Computed values

crystal; space group; system; method; mean density of states in a window of roughly ±0.2 eV centred on EF [states/eV per atom]; degree of spin polarisation around EF [%]; maximum local spin moment [μ_B]
orthorhombic Cr3Al2C2; Cmmm, No. 65; on the lattice of Cr3Al2B2; DFT (PBEsol); 0.618; -6.49; 1.960